DFT results

crystal & symmetry & case & method & remark & enthalpy relative to the P42/mnm structure [meV/atom] \\
\hline
orthorhombic CSe₂ (carbon diselenide) & Pbcn, orthorhombic & P = 3 GPa & GAM & doubtful: it includes the strain energy of another functional's geometry & -12.84 \\
cubic CTe₂ (carbon ditelluride) & Pa3̄, cubic & P = 2 GPa & DFT-LDA & doubtful: it includes the strain energy of another functional's geometry & -14.25 \\
orthorhombic CS₂ (carbon disulfide) & Pbcn, orthorhombic & P = 2 GPa & PET-OMat-S+D3(BJ) (machine-learned potential) & - & -10.66 \\